PtBi₂Se (11-20) (R-3m), thickness t = 7.9 Å; TM; work function φ 4.26 eV
Y₄CuSeS₂ (P2/m), point defect Ta_Y (next to 2 Cu, 3 S and 1 Se), substituted fraction x = 1/16; PBEsol; electronic DOS in a window of about ±0.4 eV centered on the Fermi energy 0.509 states/eV per atom
ordered Mg₀.₅Cd₀.₂₅Hg₀.₂₅Te (P3m1), point defect In_Hg, substituted fraction x = 1/4; r2SCAN; unit cell dimension a 4.632 Å; c lattice constant 15.07 Å; mean dopant–neighbour distance over the 4 closest atoms 2.915 Å; volumetric strain based on volume per atom 1.113 %
Th2Zn17-type Y₂Fe₁₇N₃, neutral point defect V_Fe (site 3 of 4), periodic cell with 44 atoms; PBEsol+DMFT; largest lasting magnetic moment of any d shell in the paramagnetic regime 2.246 Bohr magnetons; maximum instantaneous local moment of a d shell 2.605 Bohr magnetons